First-principles data

EuGa4Al8 (I4/mmm)
functional: PBE+U
volume per atom: 18.8 A^3/atom